GGA-PBEsol gives AuNi3 in Pm-3m (on the lattice of AuCu3) (remark: without LO-TO splitting) a highest Γ-point phonon frequency of 221 cm⁻¹. GGA-PBEsol gives La3P2Se in Immm a minimum optical phonon frequency ω_min at the Γ point (imaginary modes negative) of 90.55 cm⁻¹.